DFT results

1. MnZn2Ga2P4 (space group P2221): r²SCAN+rVV10 formation energy -0.4 eV per atom
2. S4Sc3 (space group Fd-3m): r2SCAN meta-GGA formation energy -2.1 eV per atom
3. CuNi2Pd3 (space group C2/m): r2SCAN meta-GGA formation energy 0.0 eV per atom
4. MnO3Si (space group C2/c): r²SCAN+U formation energy -2.7 eV per atom [expt.: MnO3Si (rhodonite, P-1): formation enthalpy -1320.9 kJ/mol (298.15 K)]
5. Ca5CdNiSe7 (space group R3m): r2SCAN meta-GGA formation energy -1.7 eV per atom
6. Co3Pd9Te8 (space group C2): r2SCAN meta-GGA formation energy -0.2 eV per atom
7. LiSr2HgSnBi (space group P3m1): r2SCAN meta-GGA formation energy -0.8 eV per atom
8. Cl2F4K2Re (space group I4/mmm): r2SCAN meta-GGA formation energy -2.3 eV per atom